First-principles data

Crystal, Symmetry, Theory, Result
CH4NaO7P2Sm, #14, r²SCAN+rVV10, mean Bader atomic volume of sodium 8.5 Å^3; mean Bader atomic volume of samarium 14.8 Å^3; mean Bader atomic volume of hydrogen 3.5 Å^3; mean Bader atomic volume of carbon 12.2 Å^3; mean Bader atomic volume of phosphorus 3.3 Å^3; mean Bader atomic volume of oxygen 15.6 Å^3
Mg4Pd2In5, #10, DFT-r2SCAN, mean Bader atomic volume of magnesium 6.6 Å^3; mean Bader atomic volume of palladium 27.6 Å^3; mean Bader atomic volume of indium 29.7 Å^3
LaMg4Ir2, #136, DFT-r2SCAN, mean Bader atomic volume of lanthanum 22.3 Å^3; mean Bader atomic volume of magnesium 7.4 Å^3; mean Bader atomic volume of iridium 45.2 Å^3
Ti4CrZn3, #123, DFT-r2SCAN, mean Bader atomic volume of titanium 11.8 Å^3; mean Bader atomic volume of chromium 17.4 Å^3; mean Bader atomic volume of zinc 18.9 Å^3
Ba4Ag2O, #139, DFT-r2SCAN, mean Bader atomic volume of barium 32.4 Å^3; mean Bader atomic volume of silver 50.1 Å^3; mean Bader atomic volume of oxygen 17.4 Å^3
Ti2Pt2Cu2InAl, #115, DFT-r2SCAN, mean Bader atomic volume of titanium 9.9 Å^3; mean Bader atomic volume of platinum 24.6 Å^3; mean Bader atomic volume of copper 14.3 Å^3; mean Bader atomic volume of indium 16.6 Å^3; mean Bader atomic volume of aluminum 6.4 Å^3
Ni5CuSb2, I4/mmm, DFT-r2SCAN, mean Bader atomic volume of nickel 11.6 Å^3; mean Bader atomic volume of copper 11.2 Å^3; mean Bader atomic volume of antimony 16.8 Å^3
La3Zn2Al7, #166, DFT-r2SCAN, mean Bader atomic volume of lanthanum 23.4 Å^3; mean Bader atomic volume of zinc 21.1 Å^3; mean Bader atomic volume of aluminum 19.3 Å^3
La6N3SeS2, #12, DFT-r2SCAN, mean Bader atomic volume of lanthanum 21.5 Å^3; mean Bader atomic volume of nitrogen 17.7 Å^3; mean Bader atomic volume of selenium 30.0 Å^3; mean Bader atomic volume of sulfur 27.4 Å^3
Rh6IrPt5, Immm, DFT-r2SCAN, mean Bader atomic volume of rhodium 13.4 Å^3; mean Bader atomic volume of iridium 15.0 Å^3; mean Bader atomic volume of platinum 15.5 Å^3
ZrTi5, #15, DFT-r2SCAN, mean Bader atomic volume of zirconium 23.0 Å^3; mean Bader atomic volume of titanium 17.2 Å^3
Cu2AgAu2Al2, #12, DFT-r2SCAN, mean Bader atomic volume of copper 14.5 Å^3; mean Bader atomic volume of silver 17.4 Å^3; mean Bader atomic volume of gold 21.6 Å^3; mean Bader atomic volume of aluminum 7.2 Å^3
SrMgZn2, #194, DFT-r2SCAN, mean Bader atomic volume of strontium 23.2 Å^3; mean Bader atomic volume of magnesium 10.1 Å^3; mean Bader atomic volume of zinc 33.9 Å^3
RbUSe2Cl, #11, r²SCAN+rVV10, mean Bader atomic volume of rubidium 28.2 Å^3; mean Bader atomic volume of uranium 20.8 Å^3; mean Bader atomic volume of selenium 37.7 Å^3; mean Bader atomic volume of chlorine 37.0 Å^3
Zr10CrSb5, #97, DFT-r2SCAN, mean Bader atomic volume of zirconium 18.0 Å^3; mean Bader atomic volume of chromium 19.7 Å^3; mean Bader atomic volume of antimony 30.2 Å^3
Ni7GeSb2, #139, DFT-r2SCAN, mean Bader atomic volume of nickel 12.1 Å^3; mean Bader atomic volume of germanium 12.4 Å^3; mean Bader atomic volume of antimony 20.0 Å^3
Ti2ZnAl3, Cmmm, DFT-r2SCAN, mean Bader atomic volume of titanium 12.2 Å^3; mean Bader atomic volume of zinc 18.0 Å^3; mean Bader atomic volume of aluminum 16.8 Å^3
Y2FeSi, #38, DFT-r2SCAN, mean Bader atomic volume of yttrium 17.6 Å^3; mean Bader atomic volume of iron 25.6 Å^3; mean Bader atomic volume of silicon 28.4 Å^3
Rb3MgHg2F9, #164, DFT-r2SCAN, mean Bader atomic volume of rubidium 24.9 Å^3; mean Bader atomic volume of magnesium 4.5 Å^3; mean Bader atomic volume of mercury 17.2 Å^3; mean Bader atomic volume of fluorine 15.0 Å^3
EuCuGa2, #63, DFT-r2SCAN, mean Bader atomic volume of europium 20.8 Å^3; mean Bader atomic volume of copper 16.3 Å^3; mean Bader atomic volume of gallium 20.7 Å^3
NaBaSbSe3, #14, r²SCAN+rVV10, mean Bader atomic volume of sodium 10.6 Å^3; mean Bader atomic volume of barium 27.3 Å^3; mean Bader atomic volume of antimony 27.5 Å^3; mean Bader atomic volume of selenium 38.4 Å^3
Sc3AsTe2, #12, DFT-r2SCAN, mean Bader atomic volume of scandium 12.1 Å^3; mean Bader atomic volume of arsenic 31.8 Å^3; mean Bader atomic volume of tellurium 37.5 Å^3
Np2AuSb4, P-4m2, r²SCAN+rVV10, mean Bader atomic volume of neptunium 22.4 Å^3; mean Bader atomic volume of gold 24.7 Å^3; mean Bader atomic volume of antimony 29.5 Å^3
K4LiNp3O12, #139, r²SCAN+U, mean Bader atomic volume of potassium 18.5 Å^3; mean Bader atomic volume of lithium 4.1 Å^3; mean Bader atomic volume of neptunium 13.6 Å^3; mean Bader atomic volume of oxygen 15.7 Å^3
Cs3Sn2Cl7, #139, r²SCAN+rVV10, mean Bader atomic volume of cesium 40.7 Å^3; mean Bader atomic volume of tin 20.6 Å^3; mean Bader atomic volume of chlorine 35.2 Å^3
VAl2, #141, DFT-r2SCAN, mean Bader atomic volume of vanadium 14.7 Å^3; mean Bader atomic volume of aluminum 14.2 Å^3
RaSrCe2O6, #11, DFT-r2SCAN, mean Bader atomic volume of radium 26.3 Å^3; mean Bader atomic volume of strontium 18.4 Å^3; mean Bader atomic volume of cerium 15.5 Å^3; mean Bader atomic volume of oxygen 15.6 Å^3
Ba6Sr2Mg, #12, DFT-r2SCAN, mean Bader atomic volume of barium 61.0 Å^3; mean Bader atomic volume of strontium 49.0 Å^3; mean Bader atomic volume of magnesium 65.7 Å^3
CaNiAs2, #119, DFT-r2SCAN, mean Bader atomic volume of calcium 13.3 Å^3; mean Bader atomic volume of nickel 14.5 Å^3; mean Bader atomic volume of arsenic 24.8 Å^3
SrCaMgZn, P4mm, DFT-r2SCAN, mean Bader atomic volume of strontium 23.6 Å^3; mean Bader atomic volume of calcium 17.1 Å^3; mean Bader atomic volume of magnesium 41.7 Å^3; mean Bader atomic volume of zinc 38.4 Å^3
CaLaAl2, #38, DFT-r2SCAN, mean Bader atomic volume of calcium 16.6 Å^3; mean Bader atomic volume of lanthanum 28.9 Å^3; mean Bader atomic volume of aluminum 36.0 Å^3
Y3GeTe2, C2/c, r²SCAN+rVV10, mean Bader atomic volume of yttrium 16.8 Å^3; mean Bader atomic volume of germanium 36.6 Å^3; mean Bader atomic volume of tellurium 40.0 Å^3